Simulation summary

compound, functional, crystal density [g cm⁻³], avg. NN distance rNN [angstrom], cell length a [angstrom], d_avg (Mn site to first-shell neighbours) [angstrom], experiment
B2 RhMn, DFT-PBEsol, 9.829, 2.587, 2.988, 2.705, "a = 3.051 Å (CsCl type (B2), X-ray diffraction)"